Calculations on Sn₃Se₄S₂ (space group P1̄) with PET-OMat-S (machine-learned potential) (remark: doubtful: it includes the strain energy of another functional's geometry) yield an enthalpy of mixing ΔH_mix from the P3̄m1 end members SnS₂ and SnSe₂ of 3.289 meV/atom.